Calculations on RuRhIn2Ni4O12 (R3) with r²SCAN yield a shear modulus of 76 GPa and an elastic modulus (E) of 201 GPa.
Calculations on ordered Mg0.5Cd0.5PS3 (C2) with DD-r2SCANH with spin-orbit coupling yield a DD-r²SCANH direct–fundamental gap difference Eg,dir − Eg of 0.33 eV.
With r²SCAN, we obtain for the (321) surface of Ru12W13Mg4 (I-43m) a surface energy of 2.83 J/m^2.
With HSE, we obtain for V2Cr2Al2O9 (P-3c1) an average volume per atom of 9.4 A^3/atom.